## bond-switching model of amorphous SiO2 at normal density, one Kr atom, at one cell's limiting aperture, a ring window of 7 Si and 7 O atoms, centered 2.27 Å from the closest atom of the undeformed glass, nearest contact Kr–O 2.65 Å
r2SCAN+rVV10 results
remark: the glass is a bond-switching model
diffusion jump length λ: 5.3 Å
maximum net host-atom displacement Δr_max for the jump: 0.4 Å
single-hop migration barrier from the shallower site (coarser settings): 1.04 eV
Em of that single hop from its lower-energy site (coarser settings): 1.66 eV